DFT results

Q: What does DFT (r2SCAN) give for CoSi [P213, cubic] (B20 structure, uniaxial tension along [110])?
A: The spacing of the Co-Co neighbours stretched most by the load at 0% strain in tension is 2.695 Å, the spacing of the Co-Co neighbours stretched most by the load at 1% strain in tension is 2.719 Å, the spacing of the Co-Co neighbours stretched most by the load at 2.5% strain in tension is 2.756 Å, the spacing of the Co-Co neighbours stretched most by the load at 5% strain in tension is 2.819 Å, the spacing of the Co-Co neighbours stretched most by the load at 7.5% strain in tension is 2.886 Å and the spacing of the Co-Co neighbours stretched most by the load at 10% strain in tension is 2.959 Å.